monoclinic BiSn6Ni (C2/m, monoclinic) was studied in r²SCAN, where its maximum ρλ over the transport axes equals 26.7 ×10⁻¹⁶ Ω m².